## hexagonal NbMoTe4 (No. 187)
r2SCAN+rVV10 results
density of states within about 0.2 eV of the Fermi level: 0.514 states/eV per atom

## CoPdSi (F-43m)
WC results
density of states within about 0.2 eV of the Fermi level: 0.620 states/eV per atom
mean Fermi velocity: 4.320 10⁵ m/s

## tetragonal RuCoPtNi (No. 99)
WC results
density of states within about 0.2 eV of the Fermi level: 1.232 states/eV per atom
mean Fermi velocity: 2.900 10⁵ m/s
spin polarisation near the Fermi level: -26.63 %
largest spin moment on one atom: 1.204 μB

## tetragonal CoRh2NiAl4 (No. 107)
PBEsol results
energy of formation: -0.83 eV per atom

## rhombohedral LiBiO3 (lithium bismuthate) (No. 161)
MACE-MPA-0 (machine-learned potential) results
volume: 12.1 Å³ per atom

## trigonal B2NAs (No. 164)
GFN1-xTB (tight binding) results
volume: 10.1 Å³ per atom

## tetragonal MnFePd3Ni3 (No. 115)
SCAN results
density of states within about 0.2 eV of the Fermi level: 0.504 states/eV per atom
spin polarisation near the Fermi level: -44.62 %
largest spin moment on one atom: 3.900 μB

## monoclinic ordered Hf0.5Ti0.5O2 (No. 11), uniaxial [010] strain of +1.2%
SevenNet-l3i5+D3(BJ) (machine-learned potential) results
energy relative to the unstrained cell: 0.729 meV/atom
uniaxial stress, positive in tension: 1.796 GPa

## T2-MgAl2C2 (No. 164), ε_biax = -2.4% in the (11-20) plane, all other strains zero
LDA results
remark: doubtful
hole mass (harmonic mean over directions): 0.631 m_e

## Hg4Ga4SSe7 (P3m1)
PBE+D3(BJ) results
volume: 24.6 Å³ per atom

## orthorhombic ordered SnS1.5Se0.5 (No. 44)
r2SCAN results
mean electron mass: 0.39 electron masses

## CaMnO3 (Pnma), spins alternating (010) planes
PBE results
largest spin moment on one atom: 2.624 μB
energy relative to the ferromagnetic start: -33.83 meV per Mn atom
measured: CaMnO3 (orthorhombic perovskite, Pnma): ordered moment = 2.75 μB (for Mn)